r²SCAN+rVV10//rev-vdW-DF2 gives the reaction Ni(iPr-dad)2* → Ni(CH3CH(CH2)NCHCHNCH(CH3)CH3)(iPr-dad)* + H* on Ni-terminated δ-Ni2Si(100) (axes b < a < c) (iPr-dad: 1,4-diisopropyl-1,4-diazabutadiene) (remark: the same calculation in rev-vdW-DF2 missed its lab check; the barrier may be too low, as DFT didn't follow the whole path) an apparent activation energy relative to the gas-phase reactant of -1.85 eV.